{"formula": "bare Mo(110) vs. amorphous Si3N4 (4.3 nm⁻² NH2, 4.3 nm⁻² NH)", "case": "initial uptake of MoCl5 after the inhibitor hexafluoroacetylacetone (enol) (100 Pa; a layer with a one-molecule gap in each cell wherever it stays), p_precursor = 10 Pa", "xc": "transition-state theory on optB88-vdW//r2SCAN+rVV10 (no better than guessing on published processes)", "remark": "r2SCAN+rVV10 missed its lab check on sticking probabilities; first steps on ideal surfaces, not a film's selectivity; one patch of a glass that a learned potential made; the slab has a lower form; this approach missed its lab check on selectivity; uptake on Mo(110) may be too high; uptake on Si3N4 is rough", "log10 of the uptake rate on Mo(110) over that on Si3N4 (250 °C)": 2.6, "log10 of the uptake rate on Mo(110) over that on Si3N4 (400 °C)": 3.1, "log10 of the uptake rate on Mo(110) over that on Si3N4 (550 °C)": 3.4}